Simulation summary

Task: estimate the r2SCAN+rVV10 result for HfO2:Sn (Pca2₁, Sn on 6.25% of cation sites) ((001) film, 0% epitaxial strain, one Hf30Sn2O64 SQS supercell).
Answer: mean Born charge of tin 4.55 e, mean Born charge of hafnium 5.19 e and mean Born charge of oxygen -2.58 e